orthorhombic GaAlSc4N6 (space group Cmmm)
functional: HSE06 hybrid DFT
theoretical electronic band gap: 1.4 eV

tetragonal CuNi3 (100) (space group I4/mmm), 7.1 Å slab
functional: GGA-PBE
net magnetization: 0.4 Bohr magnetons per atom